First-principles data

Formula  System  Functional  Remark  Result
Ge(100)-(2×1) with every dimer capped by one SH and one H, the SH groups aligned on one side of the row  surface S atom (bonded to H and Ge; 0.1 Å below the surface's top heavy atom; one of 4 alike)  r2SCAN+rVV10  -  S-H bond distance 1.35 Å; S-Ge bond distance 2.24 Å
pristine tungsten (110) substrate  S atom (bonded to H and C, and to 2 W of the surface) of intact adsorbed EtSH, adsorption density 0.88 nm⁻²  r2SCAN+rVV10  at best metastable, as a reacted form is lower  S-H bond distance 1.36 Å; S-C bond distance 1.84 Å; distance from S to the nearest surface W atom 2.42 Å; longest S–W bond length to the surface 2.43 Å; vertical offset Δz from the highest non-H atom of the pre-adsorption surface 2.0 Å
pristine TiN (100) facet  S atom (bonded to H and C, and to Ti of the surface) of intact adsorbed BuSH, adsorption density 0.86 nm⁻²  r2SCAN+rVV10  -  S-H bond distance 1.35 Å; S-C bond distance 1.83 Å; S(adsorbate)-Ti(surface) bond distance 2.69 Å; vertical offset Δz from the highest non-H atom of the pre-adsorption surface 2.6 Å
bare, unpassivated (-111) surface of the monoclinic polymorph of ZrO2  S atom (in SH; bonded to H, and to Zr of the surface) of reacted H2S (split into SH (on Zr) and H (on O)), adsorption density 0.75 nm⁻²  r2SCAN+rVV10  other products may be lower  S-H bond distance 1.34 Å; S(adsorbate)-Zr(surface) bond distance 2.61 Å; vertical offset Δz from the highest non-H atom of the pre-adsorption surface 1.0 Å